At the GGA-PBEsol level, hexagonal niobium diboride shows a lattice constant a of 3.096 Å and a lattice constant c of 3.287 Å. In experiments on it, a = 3.086, c = 3.306 Å (AlB2 type, X-ray diffraction).